Simulation summary

pyrochlore Sn₂Lu₂O₇ / BLYP / calculated widest gap near the Fermi level 3.013 eV / calculated gap between filled and empty levels 3.013 eV
AlGa₆As₇ (space group I4̄m2, No. 119), point defect P_As (site 4 of 4), 1 in every 14 substituted / MVS / calculated widest gap near the Fermi level 2.042 eV / calculated gap between filled and empty levels 2.042 eV
TlNaO (space group Pmmn, No. 59) / hybrid DFT (HSE06) / calculated widest gap near the Fermi level 1.301 eV / calculated gap between filled and empty levels 1.301 eV
Ga2SSe2 (space group Cm) / GW (G₀W₀@r2SCAN) / calculated widest gap near the Fermi level 1.925 eV / calculated gap between filled and empty levels 1.925 eV
ordered Ba₀.₅Sr₀.₂₅Ca₀.₂₅S (space group P2/m, No. 10), point defect Cl_S (next to 3 Ba, 1 Ca and 2 Sr), 1 in every 16 substituted / DFT (PBEsol) / calculated widest gap near the Fermi level 2.020 eV / calculated gap between filled and empty levels 0.000 eV
Cd4ZnTe5 (space group I-4), Cl substituting for Te (next to 3 Cd and 1 Zn), 1 in 15 / hybrid DFT (HSE06) / calculated widest gap near the Fermi level 1.440 eV / calculated gap between filled and empty levels 0.000 eV [expt.: Cd0.8Zn0.2Te (alloy, F-43m): optical gap = 1.57 eV (300 K, transmission cut-on energy, optical transmission)]
AgRhGeS4 (space group Imma), As substituting for S (next to 1 Ag, 1 Ge and 2 Rh), 1 in 16 / hybrid DFT (HSE06) (remark: doubtful: the cell isn't fully relaxed) / calculated widest gap near the Fermi level 0.655 eV / calculated gap between filled and empty levels 0.000 eV / net spin moment of the cell 0.750 μB / largest spin moment on one atom 0.164 μB
MnSc₂TeO₈ (space group Cmmm, No. 65) / mBJ / calculated widest gap near the Fermi level 2.280 eV / calculated gap between filled and empty levels 2.280 eV